compound  space group  functional  asymmetry parameter of the electric field gradient at Al  magnitude of C<sub>Q</sub>(Al) [MHz]  max. NQR freq. (Al) [MHz]
Ba2Pd2Al  R-3m  r2SCAN+rVV10  0.00  9.44  2.83